Simulation summary

- CdSrC2N4 in #10: PET-OMAD-S (machine-learned potential) mean lattice thermal conductivity at 300 K 2.834 W/(m K), mean lattice thermal conductivity at 300 K with a single isotope of each element 2.839 W/(m K)
- NiCoP in #129: HSE03 (remark: doubtful: the average over energy may be far from the value at the Fermi level itself, and can even change the other way) density of states within about 0.4 eV of the Fermi level 0.211 states/eV per atom
- ZrSi3Ge4 in #160: DFT (r2SCAN) formation energy 0.12 eV per atom
- GaRh7 in #225, uniaxial strain ∥ [001]: +2.4%: GFN1-xTB (tight binding) energy relative to the unstrained cell 4.851 meV/atom, uniaxial stress, positive in tension 4.118 GPa
- Rb2TeO3 in #150, (0001) plane strained biaxially by -0.75%: hybrid DFT (HSE06) lowest optical phonon at the zone centre (negative if imaginary) 55.09 cm⁻¹
- CaRhZn5 in P4/mmm: hybrid DFT (HSE06) formation energy -0.21 eV per atom
- CoV2 in #140: DFT (r2SCAN) density of states within about 0.2 eV of the Fermi level 1.083 states/eV per atom
- CrRbS2 in #160: PET-OMat-S (machine-learned potential) volume 21.9 Å³ per atom
- ordered AlP0.75As0.25 in #115, +1.6% axial strain along [100] at fixed cross-section: DFT (r2SCAN) energy relative to the unstrained cell 2.690 meV/atom, uniaxial stress, positive in tension 2.540 GPa
- IrCoGe2Si2 in #166: DFT (r2SCAN) density of states within about 0.2 eV of the Fermi level 0.362 states/eV per atom, Drude plasma energy (mean over directions) 5.112 eV, Drude plasma energy (in the basal plane) 5.665 eV, Drude plasma energy (along c) 3.771 eV, resistivity times mean free path, ρλ (mean over directions) 12.61 10⁻¹⁶ Ω m², resistivity times mean free path, ρλ (in the basal plane) 10.46 10⁻¹⁶ Ω m²
- Ga2Sc2La in #139: PET-OMat-S (machine-learned potential) (remark: without LO-TO splitting) highest zone-center phonon frequency 227 cm⁻¹
- MgHgZn2Se4 in P-4m2: DFT (PBEsol) volume 24.8 Å³ per atom